phonons alone in r2SCAN, at 300 K predicts that Zn₄PtNi₃ in P4/mmm, tetragonal has an electronic mean free path ℓ at T = 300 K calculated with r²SCAN of 28.3 nm.
phonons alone in r2SCAN, at 300 K gives Mg2HfIr2Ag in P4/mmm an electronic mean free path ℓ at T = 300 K calculated with r²SCAN of 30.3 nm.
phonons alone in r2SCAN, at 300 K gives Ga₃Cu₂Pr in P6/mmm, hexagonal an electronic mean free path ℓ at T = 300 K calculated with r²SCAN of 9.6 nm.
phonons alone in r2SCAN, at 300 K gives Al₇ZnSc₃Ge in I4/mmm, tetragonal an electronic mean free path ℓ at T = 300 K calculated with r²SCAN of 11.1 nm.
phonons alone in r2SCAN, at 300 K gives Zn₂LaSi₂ in I4/mmm, tetragonal an electronic mean free path ℓ at T = 300 K calculated with r²SCAN of 7.6 nm.
phonons alone in r2SCAN, at 300 K gives AlNb₆Ta in R3̄m, rhombohedral an electronic mean free path ℓ at T = 300 K calculated with r²SCAN of 2.4 nm.
phonons alone in r2SCAN, at 300 K predicts that Al₄CuZr in I4/mmm, tetragonal has an electronic mean free path ℓ at T = 300 K calculated with r²SCAN of 11.4 nm.
phonons alone in r2SCAN, at 300 K gives Be₂Ti₂C₃ in P6₃/mmc, hexagonal an electronic mean free path ℓ at T = 300 K calculated with r²SCAN of 9.5 nm.
phonons alone in r2SCAN, at 300 K gives Ru3OsSi4 in R-3m an electronic mean free path ℓ at T = 300 K calculated with r²SCAN of 40.8 nm.
phonons alone in r2SCAN, at 300 K predicts that Ti3B4C in R-3m has an electronic mean free path ℓ at T = 300 K calculated with r²SCAN of 38.7 nm.